Simulation summary

α-cristobalite SiO2(101) surface with 4.9 single silanols/nm², etch step (*O)3SiF + Cl2(g) → (*O)2SiClF + *OCl (Cl2 breaking the Si-O back bond), supercell cross-section 1.63 nm² by transition-state theory on r2SCAN+rVV10 (remark: this method missed its lab check on barriers; a lower path may exist) -> log10 of the rate of crossing the barrier in s⁻¹ (from the gas at 1 Torr, per free site, 25 °C) -47.8, log10 of the rate of crossing the barrier in s⁻¹ (from the gas at 1 Torr, per free site, 250 °C) -26.2, log10 of the rate of crossing the barrier in s⁻¹ (from the gas at 1 Torr, per free site, 600 °C) -14.5, log10 of the rate constant of crossing the barrier in s⁻¹ (from the adsorbed state, 25 °C) -43.9, log10 of the rate constant of crossing the barrier in s⁻¹ (from the adsorbed state, 250 °C) -19.7, log10 of the rate constant of crossing the barrier in s⁻¹ (from the adsorbed state, 600 °C) -6.9
bare β-Si3N4(10-10), etch step COF2(g) → COF (on 1 N) + F (on 1 Si) (COF2 breaking its C-F bond), 1.32 nm² cell by transition-state theory on r2SCAN+rVV10 (remark: not checked against measurements; a higher saddle may lie on the way; a lower path may exist) -> log10 of the rate of crossing the barrier in s⁻¹ (from the gas at 1 Torr, per free site, 250 °C) 3.1, log10 of the rate of crossing the barrier in s⁻¹ (from the gas at 1 Torr, per free site, 600 °C) 2.5, log10 of the rate constant of crossing the barrier in s⁻¹ (from the adsorbed state, 25 °C) 0.6, log10 of the rate constant of crossing the barrier in s⁻¹ (from the adsorbed state, 250 °C) 5.8, log10 of the rate constant of crossing the barrier in s⁻¹ (from the adsorbed state, 600 °C) 8.6